We ran DFT (LDA) on polar orthorhombic (Pca21) HfO2 with Ce on 6.25% of the cation sites (clamped to the polar phase's (001) plane at +2% biaxial strain, in its own lowest orientation, one quasi-random Hf30Ce2O64 cell) (remark: not checked against measurements) and found that its energy referenced to the polar Pca21 film is -11.4 meV per formula unit. When N on the Se site (N_{Se}) in zincblende ZnSe (F-43m) is calculated with DD-RSH-CAM (remark: this method missed its lab check on levels), the zero-phonon energy for electron capture at a centre of charge 0 is 2.79 eV, the Franck-Condon shift d_FC for capture of an electron by a center of charge 0 is 2.06 eV, the mean energy of the phonons coupled to electron capture by a center of charge 0 is 14 meV, the lower bound on the electron–phonon coupling strength (Huang–Rhys S) for electron capture at defect charge 0 is 148.0 and the configuration-coordinate crossing-point barrier for electron capture by the 0 charge state is 0.07 eV. When the etch step (*NH)(*O)2SiF + CH3F(g) → (*O)2SiF2···*NH(CH3) (CH3F adding across the Si-N back bond; NH in place of one of the site's O neighbours) on α-cristobalite SiO2(101) with 4.9 single silanols per nm² (1.63 nm² cell) is calculated with HSE06-D3(BJ)//r2SCAN+rVV10 (remark: not checked against measurements), the adsorption energy before reaction (negative if bound) is -0.31 eV and the ΔE_rxn (separated reactants → product) is -0.42 eV. When the surface reaction CH2CN_ads → CH2_ads + CN_ads at the Co/Si-terminated (100) surface of CoSi is calculated with optB88-vdW//rev-vdW-DF2 (remark: the same calculation in rev-vdW-DF2 missed its lab check), the energy barrier for the surface reaction from the adsorbed initial state is 1.01 eV. When EtNH2 adsorbed on Ir(111), with a quarter layer of O in fcc hollows (2×2) (coverage 0.98 per nm², intact) is calculated with rev-vdW-DF2 (remark: not checked against measurements), the E_ads (negative for stable adsorption) is -1.77 eV. We ran PBE0-D3(BJ) on the gas-phase reaction BiH2(OiPr) → BiH3 + Me2CO and found that its size of the imaginary frequency along the reaction coordinate at the transition state is 891 cm-1, its C-H distance of the breaking bond at the TS is 1.339 Å, its Bi-O distance of the breaking bond at the TS is 2.396 Å and its Bi···H separation in the TS structure for the nascent bond is 1.989 Å. When the I-loss step HfNI(a) → HfN(a) + I(a) on the Hf/N-terminated HfN(100) slab is calculated with RPBE//rev-vdW-DF2 (remark: the program warned about an electronic state; the saddle has no imaginary mode on a rigid slab; the saddle is mainly another motion than the bond's breaking), the energy barrier for the surface reaction from the adsorbed initial state is 0.47 eV. When the band of the Mo-O stretch of O bonded to Ge and Mo (mixed with the Ge-O stretch of O bonded to Ge and Mo; one mode per cell) at the reacting site after the step O-H* + MoO2Cl2 → O-MoO2Cl* + HCl on Ge(100)-2×1 saturated with one OH and one H per dimer (OH groups aligned on one side of the row) (1.3 nm² cell) is calculated with DFT-PBEsol (remark: not checked against measurements; the product may have lower forms), the infrared intensity per cell for polarization perpendicular to the surface is 59 km/mol. We ran r2SCAN+rVV10 on initially bare Cu(111), after adsorbing 1.5 F per nm² (0.66 nm² cell) and found that its mean net atomic charge (Bader) before modification, surface Cu that gains 1 added F neighbours is -0.03 e, its mean Bader charge of surface Cu bonded to 1 added F, after modification is 0.19 e, its pre-modification average Cu–Cu back-bond distance (bonds that remain unbroken) at surface Cu sites that bind 1 added F is 2.513 Å and its average backbond length to Cu after the modification for surface Cu bound to 1 of the added F (intact backbonds only) is 2.541 Å. We ran ωB97X-D3(BJ) on gaseous AlH2(nBu)⁻ (doublet, anion of: butyldihydridoaluminium) and found that its zero-point vibrational energy is 3.621 eV. We ran DFT-r2SCAN on host-network oxygen near the interface of a-InGa3Zn2O8 covered by a-HfO2 (6.3 Å into the amorphous InGa3Zn2O8 from interface 1, total charge +1, reaction: O-H → H on another O, sought towards the channel's middle) (remark: one path at one site in one model; only H's modes are counted; not checked against measurements) and found that its zero-point energy contribution to the forward reaction barrier for hydrogen (¹H) is -0.120 eV, its change in forward barrier height due to zero-point energy, deuterated is -0.085 eV, its ZPVE correction to the reverse reaction barrier with H is -0.121 eV, its zero-point energy correction to the reverse barrier for deuterium is -0.086 eV, its ΔE_ZPE (reaction, H) is 0.002 eV and its reaction ZPE change, products minus reactants, with D is 0.001 eV. When yttrium-doped tetragonal Hf0.5Zr0.5O2 (space group P42/nmc) with Y on 12.5% of its cation sites and compensating vacancies on 3.12% of its O sites (clamped to the polar phase's (001) plane at 0% biaxial strain, in its own lowest orientation, one quasi-random Hf14Zr14Y4O62 cell) is calculated with r2SCAN+rVV10 (remark: the tetragonal cell is distorted, and is tetragonal only on average), the ρ is 7.793 g/cm^3 and the effective polar phonon frequency is 258 cm-1.